When the reaction GeH4(g) → GeH3* + H* (dissociative adsorption) at the two atoms of one dimer (bare Si and bare Si) on otherwise Br-terminated Si(001)-(2×1) (2.36 nm² cell) is calculated with transition-state theory on HSE06-D3(BJ)//r2SCAN+rVV10 with a CCSD(T) cluster correction (remark: r2SCAN+rVV10 missed its lab check on barriers), the log10 of the reaction rate per free site in s⁻¹ from the gas at 1 Torr and 400 °C is 3.8, the log10 of the reaction rate per free site in s⁻¹ from the gas at 1 Torr and 600 °C is 3.6, the log10 of the reaction rate per free site in s⁻¹ from the gas at 1 Torr and 800 °C is 3.5, the log10 of the reaction rate per free site in s⁻¹ from the gas at 1 Torr and 1000 °C is 3.5, the log10(k/s⁻¹) from the adsorbed state at 400 °C is 9.8 and the log10(k/s⁻¹) from the adsorbed state at 600 °C is 10.4.